{"compound": "Ca3Al2Ge2", "space_group": "Immm, No. 71", "method": "DFT-r2SCAN", "root mean square Fermi velocity [10⁵ m/s]": 5.18, "ωp (E ∥ a) [eV]": 3.16, "ħω_p,b [eV]": 3.10, "intraband plasma frequency for c-axis polarisation [eV]": 0.93}
{"compound": "MgNb3N4", "space_group": "Cmmm, No. 65", "method": "DFT-r2SCAN", "root mean square Fermi velocity [10⁵ m/s]": 6.20, "ωp (E ∥ a) [eV]": 4.59, "ħω_p,b [eV]": 4.71, "intraband plasma frequency for c-axis polarisation [eV]": 6.86}